Simulation summary

stannite Cu2CdGeSe4 (I-42m), F on Se's site, in the growth that favours it most by r²SCAN with HSE06 band edges (remark: further charges may be stable) -> formation energy in the +1 charge state with the Fermi level at the valence band maximum 0.79 eV, formation energy in the -1 charge state with the Fermi level at the valence band maximum 2.34 eV
Sr5Mo2N7 (P-1), Si on N's site, site 2i at 0.03 0.55 0.82, in the growth that favours it most by r²SCAN with HSE06 band edges -> formation energy in the +1 charge state with the Fermi level at the valence band maximum 2.77 eV, formation energy in the 0 charge state with the Fermi level at the valence band maximum 2.90 eV, formation energy in the -1 charge state with the Fermi level at the valence band maximum 3.74 eV